Computed values

Compound & Case & Functional & Remark & Share of the conduction band edge on Re [%] & Spin splitting of the conduction band edge (minority minus majority) [eV] \\
\hline
MoTe₂ (2H polytype, P63/mmc) containing 2.6×10²⁰ Re atoms per cm³ on 2% of its Mo lattice sites & bulk layered crystal, periodic neutral dopants, undoped r2SCAN+rVV10 lattice, site symmetry mm2, no SOC & TASK on r2SCAN+rVV10 geometries & not checked against measurements; another form is close in energy, and other methods may prefer it & 2.4 & 0.003 \\